Computed values

r²SCAN run on orthorhombic CsCr3OS3 (space group Cmmm) finished: theoretical band gap = 0.00 eV
rev-vdW-DF2 run on Pt2SeBr2 (space group I-4m2) finished: theoretical band gap = 0.60 eV
HSE run on trigonal Cs3Rb4Na2As3 (space group P-3m1) finished: theoretical band gap = 1.42 eV
HSE run on monoclinic La4O4Te3I4 (space group P2) finished: theoretical band gap = 1.79 eV